Simulation summary

Q: What does DFT (PBE) give for the ordered Mg$_{0.5}$Zn$_{0.5}$S$_{0.5}$Se$_{0.5}$ (11$\bar{2}$0) surface (R3m) (slab thickness = 4.0 Å)?
A: The electron affinity χ is 3.33 eV.